Within r²SCAN+rVV10, Fm-3m Au(111) on Pm-3m Ti3InN(111) is found to have a W_sep of 3.73 J/m^2, a closest atomic contact across the interface of 2.77 Å and a ΔΦ (Au relative to Ti3InN) of 0.560 eV.
Within r²SCAN+rVV10, I41/amd Sn(110) on R-3m NaScO2(10-14), fit 2 is found to have a closest atomic contact across the interface of 2.25 Å and an interface dipole of 1.48 eV.
nickelphosphide (Ni3P) was studied in r2SCAN, where its ρ_calc equals 8.08 g/cm³, its energy relative to competing phases equals -16 meV atom⁻¹, its cohesive energy Ec equals 4.77 eV per atom and its density of states at the Fermi energy equals 0.54 per eV per atom. Measurements on Ni3P (I-4) find a density of 7.9 g/cm³ (pycnometry).
Al(100) [Fm-3m] deposited on SrO(100) [Fm-3m] was studied in r²SCAN+rVV10 (remark: this method failed a lab check: work of separation), where its W_sep equals 0.910 J/m^2.
Within r2SCAN, Sc6SiSe5 (space group C2/m) is found to have a volume of 20.5 Å³ per atom.
C(0001) [P63/mmc] deposited on Si(111) [Fd-3m] was studied in r²SCAN+rVV10, where its closest atomic contact across the interface equals 2.09 Å.
Within r²SCAN+rVV10 with HSE06 band edges, TaC(100) [Fm-3m] on top of BAsO4(100) [I-4] (remark: this method failed a lab check: a barrier's change between two metals on one substrate) is found to have an n-type barrier height of 1.64 eV and a p-type barrier height of 5.10 eV.
Within r²SCAN+rVV10, P42/nmc ZrO2(100) on R-3m RbLuO2(10-14) is found to have a W_sep of 1.80 J/m^2, a closest atomic contact across the interface of 2.09 Å and an interface dipole of 1.93 eV.
Within r2SCAN, ZrGa (space group I41/amd) is found to have a modulus of elasticity in shear of 83 GPa and a Young's modulus (Y) of 203 GPa.
Fm-3m CoSi2(111) on C2/c Nb2O5(100) was studied in r²SCAN+rVV10 with HSE06 band edges (remark: this method failed a lab check: a barrier's change between two metals on one substrate), where its n-type barrier height equals 0.335 eV and its p-type barrier height equals 3.77 eV.
Au(111) [Fm-3m] on top of CsN3(100) [I4/mcm] was studied in r²SCAN+rVV10 with HSE06 band edges (remark: this method failed a lab check: a barrier's change between two metals on one substrate), where its n-type barrier height equals 3.42 eV and its p-type barrier height equals 1.99 eV.
P21/m HfSe3(001) on Cmcm BaPdS2(110) was studied in r²SCAN+rVV10, where its W_sep equals 0.375 J/m^2, its closest atomic contact across the interface equals 3.39 Å and its interface dipole equals 1.26 eV.
Within r2SCAN, the NiSi2/AlGaAs2(001) interface is found to have an interface energy of 0.365 J/m^2.
Within r²SCAN+rVV10 with HSE06 band edges, Nb(110) deposited on BeAl2O4(100) is found to have an n-type barrier height of 4.28 eV.
Ba3In2O6(001) [I4/mmm] deposited on Sb2Te2Se(0001) [R-3m] was studied in r²SCAN+rVV10, where its W_sep equals 0.338 J/m^2, its closest atomic contact across the interface equals 3.09 Å and its interface dipole equals -0.711 eV.
Na2S(111) [Fm-3m] deposited on Al2O3(01-12) [R-3c], fit 2 was studied in r²SCAN+rVV10, where its W_sep equals 0.483 J/m^2, its closest atomic contact across the interface equals 2.29 Å and its interface dipole equals -1.64 eV.
NbGa3(101) [I4/mmm] deposited on PdTe(0001) [P63/mmc] was studied in r²SCAN+rVV10, where its W_sep equals 2.20 J/m^2, its closest atomic contact across the interface equals 2.43 Å and its ΔΦ (NbGa3 relative to PdTe) equals -0.566 eV.
Within r2SCAN, an amorphous SiO2/HfO2 stack with an oxide layer whose cations are 75% titanium and 25% zirconium (remark: a learned potential made the glass) is found to have a ΔVT of 0.048 V, a thickness increase of 2.50 Å and an energy difference ΔE per cation relative to the parent oxide crystal of 0.223 eV.
P-42m AgIn5Se8(001) on F-43m GaAs(110) was studied in r²SCAN+rVV10, where its W_sep equals 0.286 J/m^2, its closest atomic contact across the interface equals 2.62 Å and its interface dipole equals 0.552 eV.
P-3m1 SrMg2Bi2(0001) on I-42d CuAlS2(110), fit 2 was studied in r²SCAN+rVV10, where its W_sep equals 0.599 J/m^2, its closest atomic contact across the interface equals 2.40 Å and its interface dipole equals -1.30 eV.
R-3m NaErS2(10-14) on Fd-3m Si(110), fit 3 was studied in r²SCAN+rVV10, where its W_sep equals 0.764 J/m^2, its closest atomic contact across the interface equals 2.26 Å and its interface dipole equals -1.71 eV.
Within r2SCAN, smithsonite (ZnCO3) (space group R-3c) is found to have an electronic contribution to the dielectric constant from r2SCAN of 3.25.
1L-CF/1L-PbBi2Te4 was studied in r²SCAN+rVV10, where its interlayer binding energy per unit area equals 11.9 meV/Å^2 and its interfacial distance equals 3.30 Å.
Within r²SCAN+rVV10, RuAl(110) deposited on Mg-terminated KMgF3(001) (remark: this method failed a lab check: a work of adhesion's change between two substrates) is found to have a W_sep of 0.520 J/m^2, a work of adhesion (capped at twice the metal surface energy) of 0.520 J/m^2 and an angle of contact of 144 deg.
Within r2SCAN, Ba3Co on amorphous HfO2 (remark: a learned potential made the glass; this method failed a lab check: effective work function on HfO₂) is found to have an eWF of 3.29 eV.
monolayer SnS2/WSi2(110) was studied in r²SCAN+rVV10 with HSE06 band edges (remark: the sheet didn't stay whole; this method failed a lab check: a barrier's change between two contacts, against spectra), where its n-type barrier height equals 0.413 eV and its p-type barrier height equals 2.05 eV.
TiGe2(010) [Fddd] deposited on LaB6(111) [Pm-3m] was studied in r²SCAN+rVV10, where its W_sep equals 1.49 J/m^2, its closest atomic contact across the interface equals 2.07 Å and its ΔΦ (TiGe2 relative to LaB6) equals 0.768 eV.
Within r²SCAN+rVV10, Pd(001) on TiO2(110) (brookite structure) is found to have a film–substrate separation of 1.86 Å.
Within r²SCAN+rVV10, TiN(001) on ZrN(001) (rock salt structure) is found to have a W_sep of 1.40 J/m^2, a work of adhesion (capped at twice the metal surface energy) of 1.40 J/m^2, an angle of contact of 102 deg and a film–substrate separation of 2.52 Å.
A (10-13) slab of YZnGe (space group P63/mmc) was studied in r2SCAN, where its specific surface energy equals 1.31 J/m^2.
Within r²SCAN+rVV10 with HSE06 band edges, Nb3Au(100) [Pm-3n] on top of CsHgF3(100) [Pm-3m] (remark: this method failed a lab check: a barrier's change between two metals on one substrate) is found to have an n-type barrier height of -0.225 eV and a p-type barrier height of 2.56 eV.
Na2PtO2(011) [Immm] deposited on CaF2(110) [Fm-3m], fit 2 was studied in r²SCAN+rVV10, where its W_sep equals 1.16 J/m^2, its closest atomic contact across the interface equals 2.23 Å and its interface dipole equals -0.831 eV.